| formula | space group | case | theory | work function [eV] |
|---|---|---|---|---|
| NbRu3Ge2 (101) surface | P4/mmm, No. 123 | slab thickness = 5.7 Å | r²SCAN | 4.41 |